Compound	Space group	System	Functional	Result
antiperovskite Cr3GaN	Pm-3m, #221	+3% uniaxial strain along [111]	DFT (LDA)	density of electronic states g(E) within roughly 0.2 eV on either side of the Fermi level 0.977 states/eV per atom; E_strained − E_unstrained 7.324 meV per atom; longitudinal stress in uniaxial tension (+) or compression (−) 7.471 GPa
α-molybdenum trichloride	-	-	DFT (LDA)	magnetic moment per atom 0.0 Bohr magnetons per atom
CaMg2Sb2	P-3m1	-	GW (G0W0@PBE)	calculated band gap Eg 1.4 eV
tetragonal Hf2Zr3CN4	I4mm, #107	-1% uniaxial strain along [110]	DFT-PBE	lattice parameter along the a axis 3.232 Å; c-axis length 23.08 Å; crystallographic density Dx 9.625 g/cm^3; average nearest-neighbor distance 2.268 Å; minimum first-shell coordination distance d_min of Zr 2.272 Å; longest Zr bond length in the first coordination shell 2.362 Å